DFT results

Within DFT-r2SCAN, HfO6Y2Zn in C2/m is found to have an average volume per atom of 12.5 Å³ per atom.
Within DFT-PBEsol, AlH5K2 in P4/mmm is found to have a bulk modulus K of 22 GPa.
Zr2GeC MAX phase in P63/mmc was studied in MACE-MPA-0 (machine-learned potential), where its average volume per atom equals 16.5 Å³ per atom.
TiV4W in F-43m was studied in PET-OMat-S (machine-learned potential), where its lowest optical phonon frequency at Γ (imaginary shown as negative) equals 159.3 1/cm.